Computed values

At the GGA-PBEsol level, SrPbHfTiO₆ (space group #47) shows a mean distance from Pb to its 12 nearest neighbours of 2.854 Å.